Relaxed structures from a DFT study of the aqueous cleavage of the Si-Si bond of Si(OH)F-Si on an edge of a ten-atom cage cut from silicon and capped with H, as on a (100) face (a cluster model of silicon) by OH⁻ with N(CH3)4⁺; 3 further explicit waters, its parts already together

They can include metastable forms and fragments. Learned potentials proposed many of the starting structures.

The reactants' complex (4 C, 1 F, 34 H, 1 N, 5 O and 10 Si atoms, singlet), relaxed in B3LYP-D4 in a continuum of water:
55
pbc="F F F"
O -0.533 -2.302 0.432
Si 0.142 -1.954 1.828
F 0.111 -3.271 2.838
Si 2.434 -1.393 1.631
Si 2.583 0.617 0.429
Si 1.424 2.32 1.556
Si 2.421 2.612 3.662
Si 2.267 0.621 4.898
Si 3.407 -1.074 3.742
Si 0.012 0.016 5.152
Si -0.989 -0.268 3.048
Si -0.832 1.787 1.927
O -3.481 -2.434 -2.676
C -1.214 0.273 -1.951
N -0.793 1.211 -3.042
C 0.375 0.629 -3.78
C -0.401 2.528 -2.445
C -1.934 1.412 -3.993
O -3.037 -1.762 -0.076
O 0.906 -2.509 -1.762
O -0.963 -3.075 -3.76
H 1.238 -1.615 -1.931
H 3.183 -2.457 0.897
H 2.027 0.43 -0.939
H 4.006 1.036 0.278
H 1.521 3.592 0.78
H 3.853 2.993 3.505
H 1.738 3.717 4.394
H 2.889 0.82 6.24
H 3.349 -2.339 4.527
H 4.843 -0.698 3.606
H -0.695 1.073 5.931
H -0.07 -1.247 5.939
H -2.429 -0.62 3.234
H -1.423 2.865 2.771
H -1.588 1.761 0.649
H -3.35 -2.218 -1.715
H -1.468 -0.691 -2.402
H -0.382 0.157 -1.25
H -2.083 0.7 -1.441
H 0.07 -0.331 -4.211
H 0.67 1.33 -4.571
H 1.197 0.485 -3.071
H 0.443 2.364 -1.766
H -1.259 2.931 -1.895
H -0.112 3.207 -3.256
H -2.215 0.437 -4.409
H -1.608 2.09 -4.79
H -2.775 1.847 -3.439
H -2.076 -1.979 0.147
H -3.565 -2.276 0.552
H 0.366 -2.422 -0.917
H -4.051 -3.217 -2.681
H -0.311 -2.863 -3.052
H -1.837 -2.849 -3.372

The products' complex (4 C, 1 F, 34 H, 1 N, 5 O and 10 Si atoms, singlet), relaxed in B3LYP-D4 in a continuum of water:
55
pbc="F F F"
O -1.273 -0.647 -3.089
Si -2.287 -0.14 -1.897
F -3.75 -0.063 -2.667
Si -2.655 -1.951 -0.439
Si -1.632 -1.934 1.683
Si 0.464 -2.978 1.939
Si 0.569 -4.95 0.671
Si 0.112 -4.436 -1.575
Si -2.174 -3.914 -1.632
Si 1.564 -2.754 -2.344
Si 1.733 -0.9 -0.913
Si 2.275 -1.666 1.23
O -1.953 1.259 -1.236
C 1.533 3.382 3.101
N 0.924 2.999 1.786
C 0.102 1.758 1.96
C 0.049 4.112 1.295
C 2.012 2.737 0.788
O -0.23 2.925 -2.259
O -3.312 1.911 0.95
O 0.647 1.048 -3.987
H 0.444 -0.181 -0.798
H -4.117 -1.978 -0.126
H -1.572 -0.542 2.207
H -2.554 -2.684 2.586
H 0.621 -3.306 3.388
H -0.431 -5.943 1.154
H 1.921 -5.558 0.82
H 0.349 -5.651 -2.411
H -2.647 -3.765 -3.037
H -2.891 -5.084 -1.048
H 2.924 -3.366 -2.4
H 1.21 -2.346 -3.73
H 2.747 0.051 -1.447
H 2.529 -0.539 2.167
H 3.5 -2.513 1.188
H 1.57 0.827 -3.795
H 2.171 2.559 3.442
H 0.724 3.562 3.819
H 2.127 4.293 2.958
H 0.749 0.964 2.347
H -0.705 1.971 2.671
H -0.312 1.474 0.988
H -0.737 4.289 2.038
H 0.667 5.01 1.169
H -0.39 3.813 0.337
H 2.631 1.912 1.158
H 1.549 2.47 -0.168
H 2.612 3.649 0.68
H -0.735 3.628 -2.692
H -0.922 2.307 -1.853
H -2.788 1.661 0.134
H -0.536 -0.06 -3.4
H -2.851 1.469 1.678
H 0.425 1.81 -3.387

An intermediate (4 C, 1 F, 34 H, 1 N, 5 O and 10 Si atoms, singlet), relaxed in B3LYP-D4 in a continuum of water:
55
pbc="F F F"
O -1.426 -1.639 -1.007
Si -0.887 -0.041 -1.24
F -1.179 0.185 0.588
Si 1.311 0.742 -0.872
Si 2.01 2.019 -2.712
Si 0.477 3.756 -3.103
Si 0.454 5.135 -1.2
Si -0.241 3.899 0.673
Si 1.316 2.166 0.99
Si -2.43 3.169 0.234
Si -2.419 1.721 -1.61
Si -1.706 2.966 -3.467
O -0.547 -0.365 -2.948
C -0.854 -3.364 2.193
N 0.556 -3.057 2.6
C 0.56 -2.461 3.975
C 1.362 -4.321 2.6
C 1.154 -2.081 1.632
O -1.861 0.362 3.182
O 0.399 -3.643 -1.733
O 1.492 -1.956 -3.717
H -1.717 -1.796 -0.097
H 2.303 -0.356 -0.655
H 2.151 1.182 -3.937
H 3.343 2.643 -2.462
H 0.923 4.563 -4.279
H -0.466 6.287 -1.42
H 1.817 5.696 -0.969
H -0.24 4.799 1.866
H 2.65 2.815 1.162
H 1.036 1.433 2.254
H -3.02 2.524 1.44
H -3.25 4.388 -0.037
H -3.813 1.239 -1.869
H -2.584 4.149 -3.707
H -1.742 2.145 -4.711
H -1.299 -0.715 -3.449
H -0.839 -3.797 1.187
H -1.276 -4.077 2.911
H -1.428 -2.431 2.198
H 1.597 -2.249 4.259
H 0.112 -3.182 4.669
H -0.027 -1.535 3.953
H 1.345 -4.744 1.588
H 2.389 -4.078 2.896
H 0.913 -5.02 3.315
H 2.177 -1.852 1.954
H 0.539 -1.175 1.631
H 1.158 -2.536 0.636
H -2.43 1.145 3.225
H -1.605 0.302 2.236
H 0.902 -3.163 -2.426
H -0.268 -2.979 -1.447
H 0.78 -1.314 -3.452
H 2.326 -1.504 -3.522

An intermediate (4 C, 1 F, 34 H, 1 N, 5 O and 10 Si atoms, singlet), relaxed in B3LYP-D4 in a continuum of water:
55
pbc="F F F"
O -0.533 0.141 -1.791
Si -2.097 -0.11 -1.378
F -2.856 -0.113 -2.827
Si -2.518 -2.139 -0.31
Si -1.95 -2.032 1.975
Si -0.014 -3.189 2.623
Si -0.054 -5.289 1.58
Si 0.271 -4.975 -0.72
Si -1.639 -3.917 -1.583
Si 2.181 -3.663 -1.105
Si 1.831 -1.48 -0.294
Si 1.924 -2.022 1.996
O -2.744 1.102 -0.513
C 2.363 2.347 1.789
N 1.028 2.698 1.206
C 0.027 1.647 1.58
C 0.58 4.025 1.739
C 1.143 2.771 -0.288
O -2.415 3.678 -1.012
O 0.517 1.848 -3.634
O -0.808 4.17 -3.14
H 0.199 -0.352 -1.279
H -4.006 -2.276 -0.359
H -1.863 -0.598 2.37
H -3.112 -2.606 2.717
H -0.108 -3.377 4.104
H -1.342 -5.995 1.846
H 1.034 -6.148 2.132
H 0.357 -6.31 -1.39
H -1.366 -3.403 -2.957
H -2.73 -4.926 -1.717
H 3.34 -4.446 -0.563
H 2.381 -3.681 -2.591
H 3.249 -0.953 -0.448
H 1.962 -0.809 2.871
H 3.077 -2.858 2.464
H -0.133 4.834 -2.932
H 3.082 3.126 1.509
H 2.674 1.376 1.387
H 2.263 2.292 2.88
H -0.023 1.587 2.673
H -0.946 1.926 1.163
H 0.354 0.69 1.157
H 0.497 3.952 2.829
H 1.324 4.782 1.462
H -0.393 4.266 1.296
H 1.48 1.796 -0.656
H 0.16 3.013 -0.702
H 1.87 3.551 -0.543
H -2.601 2.068 -0.74
H -1.828 3.873 -1.791
H 0.344 1.479 -4.514
H 0.133 1.195 -2.999
H -0.301 3.342 -3.348
H -3.265 4.09 -1.224
